Q: What does DD-RSH-CAM give for Sr on Al's site in GaAl7N8 in Cm (an ordered alloy, on the 2a site with 4 N neighbours at a mean 1.90 Å)?
A: The dNN(Sr–N) at q = -1 is 2.29 Å and the displacement of Sr from the lattice site in charge state -1 is 0.01 Å.